Calculated properties

substitutional Cl on the Si site at the Σ3 (112)[1-10] symmetric tilt grain boundary in CoSi2 (fluorite structure), substitutional at a Si site 1.0 Å from the GB plane, one solute per 1.04 nm² by DFT (r2SCAN) (remark: not checked against measurements) → E_seg relative to a substitutional site in bulk CoSi2 (negative if bound) -0.59 eV
Al_Si at the CoSi2(111) (Si-terminated)/TaN(0001) (WC-type, Ta-terminated) coincidence interface, most open Si site, solute density 1/0.86 nm⁻², coincidence cell 7:12, twist 10.9°, ε(TaN) = -2.2%, -2.2% by DFT (r2SCAN) (remark: not checked against measurements; an idealized interface, with no sites tried inside the TaN) → E_seg relative to a substitutional site in bulk CoSi2 (negative if bound) 0.57 eV